Simulation summary

CdFeO2 (P4/mmm)
functional: HSE06 hybrid DFT
largest spin moment on one atom: 3.674 μB

orthorhombic NaNiTiO4 (#74)
functional: r2SCAN meta-GGA
largest spin moment on one atom: 0.990 μB

tetragonal RbK2MnF5 (#127)
functional: r2SCAN meta-GGA
largest spin moment on one atom: 4.520 μB

monoclinic Ag2MnSe2O8 (#15)
functional: PBE+U
largest spin moment on one atom: 4.630 μB